Calculations on an O atom (bonded to 2 In and 1 Ga; 2.85 Å from the defect) at interstitial H (charge -1; as H on metal; nearest metals In at 1.9 Å, In at 2.2 Å, Ga at 2.6 Å, Ga at 2.6 Å and Zn at 2.8 Å) in InGaZnO$_{4}$ in the amorphous state with LAK on r2SCAN geometries (remark: such values missed their lab check; a learned potential made the glass; usually not the lowest form at this charge) yield a ¹⁷O NMR quadrupolar coupling parameter C_Q of 4.71 MHz.
With r²SCAN, we obtain for an O atom (of a hydroxyl; neighbours Ga at 2.10 Å (which has 5 O), Ga at 2.10 Å (3 O), Ga at 2.13 Å (5 O); H at 1.010 Å; 1.01 Å from the defect) at interstitial H (charge -1; as a hydroxyl; nearest metals Ga at 2.4 Å, Ga at 2.4 Å, Ga at 2.5 Å, Ga at 2.5 Å and Ga at 2.6 Å) in amorphous Ga-Zn-O with Ga:Zn = 2:1 (remark: such values missed their lab check; a learned potential made the glass; metals trap two of the electrons, and in HSE06 such forms are almost never as stable as charge +1) a ¹⁷O NMR quadrupolar coupling parameter C_Q of -2.80 MHz and an electric-field-gradient (EFG) asymmetry η of 0.67.
With HSE06 on r2SCAN geometries, we obtain for an O atom (bonded to 3 In; 3.62 Å from the defect) at interstitial H (charge -1; as H on metal; nearest metals In at 1.7 Å, In at 2.4 Å, In at 3.1 Å, Zn at 3.3 Å and Zn at 3.6 Å) in amorphous 4:2:3 indium-gallium-zinc oxide (remark: such values missed their lab check; a learned potential made the glass; usually not the lowest form at this charge) a ¹⁷O NMR quadrupolar coupling parameter C_Q of 6.49 MHz.
Calculations on an O atom (bonded to 1 Ga and 2 Zn; 3.20 Å from the defect) at an O vacancy (charge +2; the missing O was bonded to 2 In and 2 Zn; nearest metals Zn at 2.4 Å, In at 2.4 Å, In at 2.4 Å, Zn at 2.9 Å and Zn at 3.4 Å) in amorphous 1:1:4 indium-gallium-zinc oxide with LAK on r2SCAN geometries (remark: such values missed their lab check; a learned potential made the glass; the sign means little, as η is near 1) yield a ¹⁷O NMR quadrupolar coupling parameter C_Q of -2.88 MHz.
Calculations on an O atom (bonded to 1 In, 1 Ga and 1 Zn at 1.84 to 2.22 Å) in amorphous 2:3:1 indium-gallium-zinc oxide (quenched, defect-free, sample ID 1) with r2SCAN with semicore states (remark: such values missed their lab check; a learned potential made the glass) yield a ¹⁷O NMR quadrupolar coupling parameter C_Q of 5.04 MHz.
Calculations on an O atom (neighbours In at 2.03 Å (which has 4 O), In at 2.09 Å (5 O), In at 2.17 Å (5 O); 3.52 Å from the defect) at interstitial H (charge -1; as H on metal; nearest metals In at 1.8 Å, In at 2.0 Å, In at 3.1 Å, In at 3.4 Å and In at 3.4 Å) in amorphous In2O3 with r²SCAN (remark: such values missed their lab check; a learned potential made the glass; usually not the lowest form at this charge; includes a lasting rearrangement of the glass) yield a ¹⁷O NMR quadrupolar coupling parameter C_Q of 4.80 MHz and an electric-field-gradient (EFG) asymmetry η of 0.21.
Calculations on an O atom (bonded to 3 In and 1 Zn; 2.87 Å from the defect) at interstitial H (charge -1; as a hydroxyl; nearest metals In at 2.5 Å, Zn at 2.6 Å, In at 2.7 Å, In at 2.9 Å and In at 2.9 Å) in amorphous In-Zn oxide (In:Zn = 2:1) with HSE06 on r2SCAN geometries (remark: such values missed their lab check; a learned potential made the glass; it may ionize in a larger cell; metals trap two of the electrons, and in HSE06 such forms are almost never as stable as charge +1; includes a lasting rearrangement of the glass; the sign means little, as η is near 1) yield a ¹⁷O NMR quadrupolar coupling parameter C_Q of -2.14 MHz.
Calculations on an O atom (bonded to 3 In and 1 Zn; 3.05 Å from the defect) at interstitial H (charge -1; as a hydroxyl; nearest metals Zn at 2.3 Å, Zn at 2.4 Å, Zn at 2.5 Å, In at 2.5 Å and Zn at 2.7 Å) in amorphous 2:1:3 indium-gallium-zinc oxide with HSE06 on r2SCAN geometries (remark: such values missed their lab check; a learned potential made the glass; it may ionize in a larger cell; metals trap two of the electrons, and in HSE06 such forms are almost never as stable as charge +1; includes a lasting rearrangement of the glass) yield a ¹⁷O NMR quadrupolar coupling parameter C_Q of 2.13 MHz.
Calculations on an O atom (bonded to 1 In, 2 Ga and 1 Zn; to 2 Ga and 1 Zn without the defect; 3.64 Å from the defect) at an O vacancy (charge +2; the missing O was bonded to 1 In and 2 Ga; nearest metals Ga at 2.3 Å, In at 2.3 Å, Ga at 2.8 Å, Ga at 3.2 Å and Ga at 3.2 Å) in amorphous 1:3:2 indium-gallium-zinc oxide with HSE06 on r2SCAN geometries (remark: such values missed their lab check; a learned potential made the glass) yield a ¹⁷O NMR quadrupolar coupling parameter C_Q of 3.93 MHz.
With HSE06 on r2SCAN geometries, we obtain for an O atom (bonded to 1 In and 2 Zn; to 2 In and 1 Zn without the defect; 3.48 Å from the defect) at an O vacancy holding one H (charge -1; as H on metal; the missing O was bonded to 1 Ga and 3 Zn; nearest metals Zn at 1.7 Å, Zn at 1.8 Å, Zn at 2.3 Å, Ga at 2.8 Å and In at 3.5 Å) in amorphous 1:2:1 indium-gallium-zinc oxide (remark: such values missed their lab check; a learned potential made the glass; metals trap two of the electrons, and in HSE06 such forms are almost never as stable as charge +1) a ¹⁷O NMR quadrupolar coupling parameter C_Q of 5.90 MHz.
With LAK on r2SCAN geometries, we obtain for an O atom (bonded to 4 In and 1 Zn at 2.02 to 2.46 Å) in amorphous In-Ga-Zn oxide (In:Ga:Zn = 4:1:1) (defect-free, quenched sample 3) (remark: such values missed their lab check; a learned potential made the glass; the sign means little, as η is near 1) a ¹⁷O NMR quadrupolar coupling parameter C_Q of 0.79 MHz.
Calculations on an O atom (of a hydroxyl; neighbours Zn at 2.00 Å (which has 4 O), Zn at 2.04 Å (4 O), In at 2.39 Å (6 O); H at 0.967 Å; 0.97 Å from the defect) at an O vacancy holding two H (charge +2; as one H on metal and a hydroxyl; the missing O was bonded to 2 In and 2 Zn; nearest metals In at 2.0 Å, Zn at 2.5 Å, In at 2.8 Å, Zn at 3.1 Å and Zn at 3.5 Å) in amorphous 1:1:2 indium-gallium-zinc oxide with r²SCAN (remark: such values missed their lab check; a learned potential made the glass) yield a ¹⁷O NMR quadrupolar coupling parameter C_Q of -6.31 MHz and an electric-field-gradient (EFG) asymmetry η of 0.22.
Calculations on an O atom (bonded to 3 In and 1 Zn; 3.51 Å from the defect) at interstitial H (charge +1; as a hydroxyl; nearest metals In at 2.6 Å, In at 2.7 Å, In at 2.7 Å, Zn at 2.8 Å and Ga at 3.2 Å) in amorphous 2:1:1 indium-gallium-zinc oxide with r²SCAN (remark: such values missed their lab check; a learned potential made the glass) yield a ¹⁷O NMR quadrupolar coupling parameter C_Q of 2.74 MHz and an electric-field-gradient (EFG) asymmetry η of 0.41.
With HSE06 on r2SCAN geometries, we obtain for an O atom (bonded to 2 In and 1 Ga; 3.04 Å from the defect) at an O vacancy (charge 0; the missing O was bonded to 2 In and 2 Ga; nearest metals Ga at 1.8 Å, In at 1.9 Å, Ga at 2.2 Å, In at 2.7 Å and Ga at 3.3 Å) in amorphous In-Ga-O with In:Ga = 3:1 (remark: such values missed their lab check; a learned potential made the glass; it may ionize in a larger cell) a ¹⁷O NMR quadrupolar coupling parameter C_Q of 5.02 MHz.
With r²SCAN, we obtain for an O atom (bonded to 1 In, 1 Ga and 2 Zn; 3.40 Å from the defect) at an O vacancy holding one H (charge +1; as H on metal; the missing O was bonded to 2 In and 1 Zn; nearest metals In at 1.8 Å, Zn at 1.9 Å, In at 2.1 Å, In at 3.3 Å and Zn at 3.4 Å) in amorphous 3:1:1 indium-gallium-zinc oxide (remark: such values missed their lab check; a learned potential made the glass; includes a lasting rearrangement of the glass) a ¹⁷O NMR quadrupolar coupling parameter C_Q of 0.87 MHz and an electric-field-gradient (EFG) asymmetry η of 0.32.
With LAK on r2SCAN geometries, we obtain for an O atom (bonded to 1 In and 3 Zn; to 3 Zn without the defect; 3.70 Å from the defect) at interstitial H (charge +1; as a hydroxyl; nearest metals Zn at 2.5 Å, In at 2.6 Å, In at 2.7 Å, In at 3.1 Å and Ga at 3.2 Å) in amorphous 5:1:6 indium-gallium-zinc oxide (remark: such values missed their lab check; a learned potential made the glass) a ¹⁷O NMR quadrupolar coupling parameter C_Q of 1.77 MHz.
Calculations on an O atom (bonded to 4 Zn; 2.98 Å from the defect) at an O vacancy (charge 0; the missing O was bonded to 1 In, 2 Ga and 1 Zn; nearest metals Ga at 1.7 Å, Ga at 1.7 Å, Zn at 1.8 Å, In at 2.7 Å and Ga at 3.2 Å) in amorphous 1:3:6 indium-gallium-zinc oxide with LAK on r2SCAN geometries (remark: such values missed their lab check; a learned potential made the glass) yield a ¹⁷O NMR quadrupolar coupling parameter C_Q of 1.75 MHz.
With LAK on r2SCAN geometries, we obtain for an O atom (bonded to 2 Ga and 1 Zn; 3.61 Å from the defect) at interstitial H (charge -1; as H on metal; nearest metals Zn at 1.6 Å, In at 2.3 Å, In at 2.6 Å, Ga at 3.4 Å and In at 3.6 Å) in amorphous 2:2:1 indium-gallium-zinc oxide (remark: such values missed their lab check; a learned potential made the glass; usually not the lowest form at this charge) a ¹⁷O NMR quadrupolar coupling parameter C_Q of 4.55 MHz.
Calculations on an O atom (bonded to 4 In at 2.10 to 2.28 Å) in amorphous In-Ga-Zn oxide (In:Ga:Zn = 5:1:3) (defect-free, quenched sample 3) with LAK on r2SCAN geometries (remark: such values missed their lab check; a learned potential made the glass) yield a ¹⁷O NMR quadrupolar coupling parameter C_Q of -2.78 MHz.
With r²SCAN, we obtain for an O atom (bonded to 1 In, 2 Ga and 1 Zn; to 2 Ga and 1 Zn without the defect; 3.94 Å from the defect) at interstitial H (charge -1; as a hydroxyl; nearest metals Zn at 2.3 Å, In at 2.5 Å, Zn at 2.5 Å, In at 2.6 Å and Ga at 2.7 Å) in amorphous 2:1:2 indium-gallium-zinc oxide (remark: such values missed their lab check; a learned potential made the glass; it may ionize in a larger cell; metals trap two of the electrons, and in HSE06 such forms are almost never as stable as charge +1; includes a lasting rearrangement of the glass) a ¹⁷O NMR quadrupolar coupling parameter C_Q of 2.36 MHz and an electric-field-gradient (EFG) asymmetry η of 0.15.
Calculations on an O atom (bonded to 2 In and 1 Ga at 1.84 to 2.18 Å) in amorphous In-Ga-O with In:Ga = 2:1 (quenched, defect-free, sample ID 2) with HSE06 on r2SCAN geometries (remark: such values missed their lab check; a learned potential made the glass) yield a ¹⁷O NMR quadrupolar coupling parameter C_Q of 5.99 MHz.
With r²SCAN, we obtain for an O atom (bonded to 3 Ga; 2.61 Å from the defect) at interstitial H (charge -1; as H on metal; nearest metals Ga at 1.6 Å, Ga at 2.5 Å, In at 2.7 Å, Ga at 2.9 Å and Ga at 3.4 Å) in amorphous 1:4:1 indium-gallium-zinc oxide (remark: such values missed their lab check; a learned potential made the glass; usually not the lowest form at this charge) a ¹⁷O NMR quadrupolar coupling parameter C_Q of -3.86 MHz and an electric-field-gradient (EFG) asymmetry η of 0.83.
Calculations on an O atom (bonded to 2 In and 1 Ga at 1.81 to 2.14 Å) in amorphous 3:1:2 indium-gallium-zinc oxide (quenched, defect-free, sample ID 6) with r²SCAN (remark: such values missed their lab check; a learned potential made the glass) yield a ¹⁷O NMR quadrupolar coupling parameter C_Q of 5.22 MHz and an electric-field-gradient (EFG) asymmetry η of 0.67.
With LAK on r2SCAN geometries, we obtain for an O atom (bonded to 3 Ga; 3.90 Å from the defect) at interstitial H (charge -1; as a hydroxyl; nearest metals Ga at 2.5 Å, Ga at 2.6 Å, Ga at 2.6 Å, Ga at 2.7 Å and Ga at 3.0 Å) in Ga$_{2}$O$_{3}$ in the amorphous state (remark: such values missed their lab check; a learned potential made the glass; metals trap two of the electrons, and in HSE06 such forms are almost never as stable as charge +1) a ¹⁷O NMR quadrupolar coupling parameter C_Q of 3.54 MHz.